DFT results

HSE06 hybrid DFT run on monoclinic HfO₂ (No. 14), defect pair of a La dopant on a Hf site and a La dopant on a Hf site, charge -1, spin 1/2, about C1 symmetry, nucleus: O with 3 Hf at 2.06 to 2.13 Å, 2.51 Å from the atom with the most spin (remark: this charge is never the stable one) finished: ¹⁷O Fermi contact term = -18.1 MHz, A_dip(¹⁷O) (A∥ = A_iso + 2A_dip) = -13.5 MHz, Voronoi spin population of the atom = 0.078 electrons, site-projected net spin of s character (PAW sphere) = 0.003 electrons, local p-channel spin population (PAW-sphere projection) = 0.069 electrons
PBEsol on HSE06 geometries run on α-Al₂O₃, defect pair of a F dopant on an O site and a N dopant on an O site, charge +1, spin 1/2, about C1 symmetry, nucleus: O with 4 Al at 1.87 to 1.97 Å, 2.65 Å from the atom with the most spin finished: ¹⁷O Fermi contact term = -3.38 MHz, A_dip(¹⁷O) (A∥ = A_iso + 2A_dip) = -4.86 MHz, e²qQ/h for ¹⁷O = 2.22 MHz, Voronoi spin population of the atom = 0.028 electrons
HSE06 hybrid DFT run on baddeleyite (ZrO₂), defect pair of a Hf dopant on a Zr site and a Ti dopant on a Zr site, charge -1, spin 1/2, about C1 symmetry, nucleus: O with 2 Zr at 2.01 to 2.12 Å and 1 Ti at 2.05 Å, 2.05 Å from the atom with the most spin finished: ¹⁷O Fermi contact term = 4.42 MHz, A_dip(¹⁷O) (A∥ = A_iso + 2A_dip) = -1.93 MHz, e²qQ/h for ¹⁷O = 0.81 MHz, asymmetry parameter η = 0.68, Voronoi spin population of the atom = 0.016 electrons, site-projected net spin of s character (PAW sphere) = -0.001 electrons